Computed values

Ti diffusion along the Σ3 (110) twist grain boundary in bcc Mo
functional: r2SCAN meta-GGA
remark: this method missed its lab check
energy of substitutional Ti above the most favourable Ti configuration there: 0.00 eV
ΔE(Ti_Mo–V_Mo) vs. the lowest-energy Ti configuration there: 2.68 eV